DFT results

* YScAl3N5 [Cm, no. 8]: DFT (PBEsol) ΔEf -1.46 eV/atom
* AgCl [P63mc], (10-10) surface, 7.3 Å film: DFT (PBEsol) calculated minimum direct energy gap 1.399 eV; vs experimental value: bulk AgCl (phase not stated): smallest direct gap 5.46 eV (4.2 K, exciton peak plus binding energy, optical absorption)
* Fe2AlB2 [Cmmm, no. 65], (100) surface plane, slab thickness = 4.3 Å: DFT-LDA magnetization M 0.43 μ_B/atom
* ZnIn2Se4 [I-4, no. 82], Sn(In) (site 2 of 2), -1% biaxial strain in the (001) plane, 1/10 doping: HSE06 hybrid DFT (remark: doubtful) total spin moment ms of the cell 1 Bohr magnetons
* CuPt [P4/mmm, no. 123]: RPBE (remark: doubtful) density of states N(E) averaged over approximately EF ± 0.4 eV 0.844 states/eV per atom
* PbSb2O3S3 [Cm], neutral Pb-on-Sb antisite, 27-atom cell, from the pure elements: DFT (PBEsol) energy of formation 2.11 eV
* Ni2Ge3 [P-3m1, no. 164], (10-10) surface plane, slab thickness = 3.5 Å: DFT (PBE) γ_surf 1.15 J m-2
* CaMnFeP2 [I-4m2]: PET-OMat-S (machine-learned potential) mean atomic volume 14.7 A^3/atom
* chalcopyrite AgGaS2 [I-42d, no. 122], (110) surface plane, slab thickness = 8.2 Å: PBE+D3 E_vac − E_VBM 5.96 eV
* β-Si3N4 [P63/m, no. 176], neutral Si(i), 28-site supercell, μ_N at the N-rich limit: r2SCAN+D4 (remark: doubtful: it includes the strain energy of another functional's geometry) energy of formation 9.97 eV
* Cd2SnS2Se [I4mm, no. 107], Ga(Sn), 1 out of 5: PET-OMAD-S (machine-learned potential) ΔE_sub 0.00 eV
* K2O6BrCl [R3m, no. 160], I(Cl), 1 out of 4: r2SCAN+rVV10 ΔE_sub -1.26 eV